Calculated properties

1. tetragonal Zr2AlSi in I41md: r2SCAN net moment 0.0 μB/atom
2. cubic YRu2 in Fd-3m: r2SCAN net moment 0.1 μB/atom